HISS gives the (101) surface plane of Fe3Pt2Pd (P4/mmm) (10.4 Å film) a density of states within about 0.2 eV of the Fermi energy of 0.325 states/eV per atom, a spin polarisation in the vicinity of the Fermi level of -27.75 % and a largest local magnetic moment (spin contribution) of 3.526 μ_B.
AM05 predicts that the (110) surface plane of VMnFeCo (F-43m) (4.0 Å film) (remark: doubtful) has a density of states within about 0.2 eV of the Fermi energy of 1.099 states/eV per atom, a spin polarisation in the vicinity of the Fermi level of -47.21 % and a largest local magnetic moment (spin contribution) of 3.116 μ_B.
HSE12s predicts that the (010) surface of IrNi5Zn6 (Cmmm) (12.2 Å film) has a density of states within about 0.2 eV of the Fermi energy of 0.329 states/eV per atom.
PBEsol predicts that the (010) surface of Sc5BiSe4 (Immm) (8.3 Å film) has a density of states within about 0.2 eV of the Fermi energy of 0.537 states/eV per atom.
r²SCAN predicts that the (100) surface plane of Nb2CuSi2 (Immm) (12.8 Å film) has a density of states within about 0.2 eV of the Fermi energy of 0.435 states/eV per atom.
HISS+SOC gives BaAuNiSn2 (P4/nmm) (remark: doubtful) a density of states within about 0.2 eV of the Fermi energy of 0.329 states/eV per atom.
HSE06 predicts that the (101) surface of SrNi2Si2 (I4/mmm) (7.5 Å film) has a density of states within about 0.2 eV of the Fermi energy of 0.350 states/eV per atom.
HISS gives InAlAsSb (Pmmn) a density of states within about 0.2 eV of the Fermi energy of 0.319 states/eV per atom.
LDA gives the (100) surface plane of Nb2Te3 (C2/m) (12.4 Å film) a density of states within about 0.2 eV of the Fermi energy of 0.498 states/eV per atom.
HSE06 gives LaAu2GaSn (P4/nmm) a density of states within about 0.2 eV of the Fermi energy of 0.298 states/eV per atom.
WC gives Mg5AgSn4 (P4/mmm) a density of states within about 0.2 eV of the Fermi energy of 0.379 states/eV per atom.
HSE06 gives the (100) surface of BaCu2Si (Pmmn) (6.2 Å film) a density of states within about 0.2 eV of the Fermi energy of 0.271 states/eV per atom.
LDA predicts that the (110) surface plane of Ta4Ru5Zn (P4/mmm) (8.9 Å film) (remark: doubtful) has a density of states within about 0.2 eV of the Fermi energy of 0.591 states/eV per atom.
HSE03+SOC gives BaMg2Ge2 (I4/mmm) a density of states within about 0.2 eV of the Fermi energy of 0.214 states/eV per atom.
r²SCAN gives the (100) surface plane of IrAl3 (P42/mnm) (6.5 Å film) a density of states within about 0.2 eV of the Fermi energy of 0.395 states/eV per atom.
r²SCAN predicts that the (11-20) surface plane of CrMoCN (P-3m1) (5.5 Å film) (remark: doubtful) has a density of states within about 0.2 eV of the Fermi energy of 0.459 states/eV per atom and a spin polarisation in the vicinity of the Fermi level of 18.80 %.
vdW-DF-cx gives the (100) surface plane of Ir4Ni (I4/m) (11.9 Å film) a density of states within about 0.2 eV of the Fermi energy of 1.286 states/eV per atom.
HSE06 gives the (001) surface plane of Hf2CuGe (P21/m) (14.0 Å film) a density of states within about 0.2 eV of the Fermi energy of 0.545 states/eV per atom.
PBEsol gives the (110) surface plane of TaFe (Pm-3m) (6.4 Å film) a density of states within about 0.2 eV of the Fermi energy of 0.751 states/eV per atom, a spin polarisation in the vicinity of the Fermi level of 9.89 %, a largest local magnetic moment (spin contribution) of 0.599 μ_B, an E_MCA (positive: easy axis, negative: easy plane) of 0.037 meV per atom, a MAE per unit area of the film (positive for easy axis) of 0.278 mJ/m² and an orbital magnetic moment of the most magnetic element of 0.006 μ_B.
WC predicts that the (001) surface plane of LuVO3 perovskite (7.7 Å film) has a density of states within about 0.2 eV of the Fermi energy of 0.410 states/eV per atom, a spin polarisation in the vicinity of the Fermi level of 100 % and a largest local magnetic moment (spin contribution) of 1.825 μ_B.
PBEsol gives the (110) surface plane of TaCu5 (P4/mmm) (3.8 Å film) a density of states within about 0.2 eV of the Fermi energy of 0.732 states/eV per atom.
LDA gives Hf2RuRh (Fm-3m) a density of states within about 0.2 eV of the Fermi energy of 0.757 states/eV per atom and a Fermi-surface average of v_F of 3.996 10⁵ m/s.
HSE06 gives the (010) surface plane of Y3Au4Ga2 (C2/m) (4.5 Å film) a density of states within about 0.2 eV of the Fermi energy of 0.613 states/eV per atom.
LDA predicts that a slab model of the (110) surface of MgNi2Ga (about 8 Å thick, with Al for the outermost Ga) (remark: doubtful) has a density of states within about 0.2 eV of the Fermi energy of 0.461 states/eV per atom.